First-principles data

* bromellite (BeO), complex of a F substitutional on O and a F substitutional on O, charge -2, atom: Be with 2 O at 1.74 to 1.83 Å, 2 Be at 2.05 to 2.20 Å and 1 F at 2.12 Å, 1.2 Å from the defect: HSE06 ΔSCF on r2SCAN geometries (remark: such values missed their lab check, which had only other elements) EB(Be 1s) − EB(Be 1s, perfect crystal) -2.73 eV
* diamond (C), complex of Be at a substitutional site and As at a substitutional site, charge -1, atom: Be with 3 C at 1.61 Å and 1 As at 1.81 Å, part of the defect: r2SCAN ΔSCF (remark: such values missed their lab check, which had only other elements; one k-point can split like atoms by about 0.3 eV) Be 1s core-level shift with respect to Be_C in the -2 charge state 1.62 eV
* 4H-SiC, complex of a F substitutional on C and a Be substitutional on Si, 4H polytype, charge +1, on the C site with 4 Si at 1.89 Å and the Si site with 4 C at 1.89 to 1.90 Å, atom: Be with 3 C at 1.79 to 1.80 Å, part of the defect: r2SCAN ΔSCF (remark: such values missed their lab check, which had only other elements) Be 1s core-level shift with respect to Be_Si in the -2 charge state 1.79 eV